Hf₆ScGaN (F4̄3m); DFT (PBEsol); volume 18.8 Å³ per atom
Cu₂Ga₂SeTe₃ (Amm2); PET-MAD-S 1.6 (machine-learned potential); volume 26.1 Å³ per atom
CsKCdPb (Ama2); TASK; hole mass (harmonic mean over directions) 2.203 m_e
Nb4O5 (P42/nmc), -1.2% biaxial strain in the (100) plane; vdW-DF-cx; density of states within about 0.4 eV of the Fermi level 0.299 states/eV per atom
C₁₀H₄Bi₂S₂ (P2₁/c); HSE06+D3(BJ); volume 13.6 Å³ per atom
C₁₀H₄N₂S₂ (P1̄), (010) biaxial strain, ε = -0.5%; rVV10; hole mass (harmonic mean over directions) 1.752 m_e; energy relative to the unstrained cell 0.042 meV/atom; mean in-plane stress, positive in tension -0.110 GPa
Hf₃Mo₄N₇ (C2/m), at the lattice parameters of Hf₃V₄N₇; r2SCAN+SOC; density of states within about 0.4 eV of the Fermi level 0.426 states/eV per atom
Sc₄Pt₃Zn (P4/mmm); MACE-MPA-0 (machine-learned potential); shear modulus (Hill average) 43.14 GPa; Young's modulus (Hill average) 114.7 GPa; elastic constant C11 147.9 GPa; elastic constant C12 97.14 GPa; elastic constant C13 90.30 GPa; elastic constant C33 154.6 GPa